DFT results

RPBE on r2SCAN geometries predicts that the recoil ejection of S from the surface of monoclinic HfO2(-111), initially bare, with O replaced by S at 3.1 per nm² (S knocked outward at 0° to the surface normal, no atom higher, 2 S-Hf bonds to the substrate, 1.31 nm² supercell at 0 K) (remark: not checked against measurements) has a rigid dissociation energy for loss of neutral S (no atoms relaxed) of 6.50 eV.

r2SCAN+rVV10 on r2SCAN geometries predicts that the recoil ejection of Cl from the surface of (111) surface of aluminum, initially bare, with 14.5 chlorine atoms added per square nanometer (Cl knocked outward at 0° to the surface normal, no atom higher, 1 Cl-Al bond to the substrate, 0.83 nm² supercell at 0 K) (remark: the same calculation in r2SCAN missed its lab check on differences between elements' cohesive energies) has a rigid dissociation energy for loss of neutral Cl (no atoms relaxed) of 5.12 eV.

PBEsol on r2SCAN geometries gives the recoil ejection of MgF from the surface of clean MgO(100) after replacing O with 2 F at 11.4 nm⁻² (outward-normal kick to the whole MgF group incl. shared ligands, 4 Mg-F and 1 F-Mg bonds to the surface, Mg 0.45 Å below the highest atom, 1.41 nm² cell, 0 K) (remark: not checked against measurements) a rigid separation energy of neutral MgF from the surface (no atoms relaxed) of 10.00 eV.

DFT-r2SCAN gives the recoil ejection of SiCl from the surface of Si(100)-(2×1), with one H on each dimer atom, then modified (H replaced by Cl: 1.7 per nm²) (kick along the outward normal to the group SiCl as a whole, which has 3 Si-Si bonds to the surface and whose Si lies 1.95 Å below the highest atom, 1.18 nm² cell at 0 K) (remark: this method missed its lab check on differences between elements' cohesive energies) a rigid separation energy of neutral SiCl from the surface (no atoms relaxed) of 6.30 eV.

r2SCAN+rVV10 on r2SCAN geometries gives the recoil ejection of MoF from the surface of ML MoS2:F (F in place of S, 1.4 per nm²) (MoF with its shared ligands kicked outward normal to the surface, its Mo bonded to 5 surface S atoms and its F atoms making 2 bonds to surface Mo, Mo 1.58 Å under the uppermost atom, 1.40 nm², 0 K) (remark: not checked against measurements) a rigid separation energy of neutral MoF from the surface (no atoms relaxed) of 12.05 eV.

PBEsol on r2SCAN geometries predicts that the recoil ejection of OH from the surface of rearranged form of hydroxylated hexagonal La2O3(0001), with OH (1.20 nm² cell, 0 K, initial velocity along the outward normal given to the whole OH unit, which is anchored by 2 O-La bonds and whose O sits 0.76 Å below the top atom) (remark: not checked against measurements) has a rigid separation energy of neutral OH from the surface (no atoms relaxed) of 5.80 eV.

RPBE on r2SCAN geometries predicts that the recoil ejection of AlF from the surface of rearranged form of amorphous Al2O3 with F, then modified (O replaced by 2 F: 1.8 per nm²) (outward-normal kick to the whole AlF group, 1 Al-O and 3 Al-F bonds to the surface, Al 1.46 Å below the highest atom, 1.11 nm² cell, 0 K) (remark: not checked against measurements; a learned potential made the glass) has a rigid separation energy of neutral AlF from the surface (no atoms relaxed) of 10.72 eV.

HSE06 on r2SCAN geometries gives the recoil ejection of SiF2 from the surface of α-cristobalite SiO2(101) with 4.9 F per nm², then modified (O replaced by 2 F: 0.6 per nm²) (1.63 nm² cell, 0 K, initial velocity along the outward normal given to the whole SiF2 unit, which is anchored by 2 Si-O bonds and whose Si sits 1.00 Å below the top atom) (remark: not checked against measurements) a rigid separation energy of neutral SiF2 from the surface (no atoms relaxed) of 10.31 eV.

r2SCAN+rVV10 on r2SCAN geometries gives the recoil ejection of SiF(NH2) from the surface of beta-Si3N4(0001) covered with 6.0 NH2 and 6.0 NH per square nanometre, then with 0.7 HF per square nanometre added (1.50 nm² cell, 0 K, initial velocity along the outward normal given to the whole SiF(NH2) unit, which is anchored by 2 Si-N bonds and whose Si sits 1.57 Å below the top atom) (remark: not checked against measurements) a rigid separation energy of neutral SiF(NH2) from the surface (no atoms relaxed) of 8.86 eV.

r2SCAN+rVV10 on r2SCAN geometries predicts that the recoil ejection of H from the surface of (110) surface of molybdenum, initially bare, with 14.3 hydrogen atoms added per square nanometer (H knocked outward at 0° to the surface normal, no atom higher, 3 H-Mo bonds to the substrate, 0.84 nm² supercell at 0 K) (remark: the same calculation in r2SCAN missed its lab check on differences between elements' cohesive energies) has a rigid dissociation energy for loss of neutral H (no atoms relaxed) of 3.21 eV.

r2SCAN+rVV10 on r2SCAN geometries gives the recoil ejection of Al from the surface of clean AlN(10-10) surface (kick 50° from the outward normal at a random open azimuth to the Al atom with 3 Al-N bonds to the surface, 0.21 Å below the highest atom, 0.93 nm² cell at 0 K) (remark: not checked against measurements) a rigid dissociation energy for loss of neutral Al (no atoms relaxed) of 11.90 eV.

DFT-r2SCAN gives the recoil ejection of F from the surface of initially bare cubic TaN(100), then modified (N replaced by 3 F: 5.2 per nm²) (F knocked outward at 0° to the surface normal, no atom higher, 2 F-Ta bonds to the substrate, 0.77 nm² supercell at 0 K) (remark: not checked against measurements) a rigid dissociation energy for loss of neutral F (no atoms relaxed) of 6.06 eV.

RPBE on r2SCAN geometries gives the recoil ejection of SiO2 from the surface of H-terminated Si0.5Ge0.5(100)-(2×1), one H per dimer atom, with added O at 1.6 nm⁻² (kick along the outward normal to the group SiO2 as a whole with ligands that it shared with its neighbours, which has 1 Si-Si, 1 Si-Ge and 2 O-Si bonds to the surface and whose Si lies 2.70 Å below the highest atom, 1.22 nm² cell at 0 K) (remark: not checked against measurements) a rigid separation energy of neutral SiO2 from the surface (no atoms relaxed) of 9.98 eV.

PBEsol on r2SCAN geometries gives the recoil ejection of RuCl from the surface of initially bare Ru(0001), then modified (added Cl: 7.9 per nm²) (kick along the outward normal to the group fragment of 1 Ru and 1 Cl as a whole with ligands that it shared with its neighbours, which has 9 Ru-Ru, 2 Ru-Cl and 2 Cl-Ru bonds to the surface and whose Ru lies 2.09 Å below the highest atom, 0.76 nm² cell at 0 K) (remark: the same calculation in r2SCAN missed its lab check on differences between elements' cohesive energies) a frozen-atom removal energy (to take neutral fragment of 1 Ru and 1 Cl far away with every atom frozen) of 9.85 eV.

r2SCAN+rVV10 on r2SCAN geometries gives the recoil ejection of Br from the surface of reconstructed a-InGaZnO4 surface with OH, where Br has displaced OH at 1.7 per square nanometre (PKA: Br with 1 Br–Ga bond to the surface, depth from topmost atom: 0.85 Å, direction: outward normal, cell: 1.16 nm², temperature: 0 K) (remark: not checked against measurements; a learned potential made the glass) a rigid dissociation energy for loss of neutral Br (no atoms relaxed) of 4.15 eV.

PBEsol on r2SCAN geometries predicts that the recoil ejection of GeBr from the surface of initially clean Ge(100)-p(2×2) (asymmetric dimers) with 6.3 Br/nm² added (recoil group: whole GeBr, direction: outward normal, Ge-Ge bonds to surface: 3, depth of group's Ge below highest atom: 2.18 Å, cell: 1.28 nm², temperature: 0 K) (remark: the same calculation in r2SCAN missed its lab check on differences between elements' cohesive energies) has a rigid separation energy of neutral GeBr from the surface (no atoms relaxed) of 4.67 eV.